Calculated properties

Formula; System; Method; Remark; Result
BuPO3H2 adsorbed on bare Mo(110); molecular adsorption, coverage 0.65 nm⁻²; rev-vdW-DF2; -; shortest bond from adsorbate O to surface Mo 2.25 Å
CO on clean β-Mo2N(001); molecular adsorption, coverage 0.69 nm⁻²; r2SCAN+rVV10; the surface is metastable, as it has a lower form; "shortest bond from adsorbate O to surface Mo 2.32 Å; shortest bond from adsorbate C to surface Mo 2.14 Å; largest change in C-O bond length on adsorption 0.147 Å"
PO on Si-terminated Mo3Si(110); -; rev-vdW-DF2; -; "shortest bond from adsorbate O to surface Mo 2.00 Å; shortest bond from adsorbate P to surface Si 2.26 Å; shortest bond from adsorbate P to surface Mo 2.53 Å; O-P bond length within the adsorbate 1.66 Å"
COOH on Si-terminated Mo5Si3(110); -; rev-vdW-DF2; -; "shortest bond from adsorbate O to surface Mo 2.17 Å; shortest bond from adsorbate C to surface Mo 2.15 Å; longest O-C bond length within the adsorbate 1.34 Å; O-H bond length within the adsorbate 0.99 Å"